crystal  system  functional  remark  result
one HF molecule on free-standing monolayer 1H-MoS2 with two S vacancies, one in each face and as close as they can be  -  r2SCAN+rVV10  r2SCAN+rVV10 missed its lab check on the few such cases measured; the molecule can also react with the sheet  physical adsorption energy (negative = energetically favorable) -0.226 eV
atomic S on the stepped Rh(211) surface  1.4 S atoms/nm², most stable site  RPBE on rescaled rev-vdW-DF2 geometries  the same calculation in rev-vdW-DF2 missed its lab check on pure metals  sulfur chemisorption energy (gas reference: H2S minus H2, exothermic negative) -2.03 eV
single H2 molecule on suspended 1H-MoTe2 monolayer with one upper-face Te vacancy (V_Te)  -  rev-vdW-DF2 on r2SCAN+rVV10 geometries  r2SCAN+rVV10 missed its lab check on the few such cases measured; the molecule can also react with the sheet  E_ads,phys (upper side, < 0 if bound) -0.086 eV
H-covered InN(000-1)  reaction InCH3(g) → InCH3* (adsorption of a growth species), H on three top atoms in four, 1.30 nm² cell  r2SCAN+rVV10  not checked against measurements  E_ads (negative for exothermic adsorption) -1.49 eV
one CO2 molecule on free-standing monolayer h-BN with a 16-atom hole (four rings, fused as in pyrene) whose 10 rim atoms each carry one H  the relaxed defect's two sides differ, and one is called the upper  RPBE-D3(0) on r2SCAN+rVV10 geometries  r2SCAN+rVV10 missed its lab check on the few such cases measured  E_ads,phys (upper side, < 0 if bound) -0.260 eV
atomic C on the ferromagnetic Ni(111) surface  2.1 C atoms/nm², most stable site  rev-vdW-DF2  this method missed its lab check on pure metals  energy of adsorption per C atom from CH4 gas, releasing 2 H2 to the gas phase (negative for an exothermic reaction) 2.01 eV
bare GaAs(110)  reaction P2(g) → P2* (adsorption of a growth species), 1.35 nm² cell  ωB97M-V//r2SCAN+rVV10  not checked against measurements  E_ads (negative for exothermic adsorption) -0.62 eV
atomic O on the Ni/Si-terminated NiSi(010) surface  axes b < a < c, 1.7 O atoms/nm², most stable site  BEEF-vdW on rescaled rev-vdW-DF2 geometries  the same calculation in rev-vdW-DF2 missed its lab check on pure metals  oxygen chemisorption energy (gas reference: H2O minus H2, exothermic negative) -1.10 eV
atomic P on the Si-terminated hexagonal MoSi2(10-11) surface  1.4 P atoms/nm², most stable site  RPBE on rescaled rev-vdW-DF2 geometries  the same calculation in rev-vdW-DF2 missed its lab check on pure metals  adsorption energy of P relative to gas-phase PH3 − 3/2 H2 (negative = exothermic) -0.97 eV
clean InP(111)A-(2×2) surface  reaction P2(g) → P2* (adsorption of a growth species), 1.80 nm² cell  HSE06-D3(BJ)//r2SCAN+rVV10  not checked against measurements  E_ads (negative for exothermic adsorption) -1.36 eV
adsorbed F on the stepped (211) face of Ir  1.4 F atoms/nm², most stable site  r2SCAN+rVV10 on rescaled rev-vdW-DF2 geometries  the same calculation in rev-vdW-DF2 missed its lab check on pure metals  F adsorption energy, reference gaseous HF minus one-half H2, negative = exothermic -0.58 eV
adsorbed B atom on NiAl(100) with Al termination  1.5 B atoms/nm², most stable site  r2SCAN+rVV10 on rescaled rev-vdW-DF2 geometries  the same calculation in rev-vdW-DF2 missed its lab check on pure metals; the clean slab may be magnetic  adsorption energy of B relative to gas-phase BH3 − 3/2 H2 (negative = exothermic) -1.16 eV
P(ads) on the Ti (0001) facet  1.9 P atoms/nm², most stable site  r2SCAN+rVV10 on rescaled rev-vdW-DF2 geometries  the same calculation in rev-vdW-DF2 missed its lab check on pure metals; magnetic, but relaxed without spin  adsorption energy of P relative to gas-phase PH3 − 3/2 H2 (negative = exothermic) -2.52 eV
clean InAs(110)  reaction As4(g) → As4* (adsorption of a growth species), 1.57 nm² cell  HSE06-D3(BJ)//r2SCAN+rVV10  not checked against measurements  E_ads (negative for exothermic adsorption) -1.22 eV
one O2 molecule on free-standing graphene with a divacancy  -  RPBE-D3(0) on r2SCAN+rVV10 geometries  r2SCAN+rVV10 missed its lab check on the few such cases measured; the molecule can also react with the sheet  physical adsorption energy (negative = energetically favorable) -0.095 eV
bare GaP (110) surface  reaction As4(g) → As4* (adsorption of a growth species), 1.25 nm² cell  r2SCAN+rVV10  not checked against measurements  E_ads (negative = bound) -0.74 eV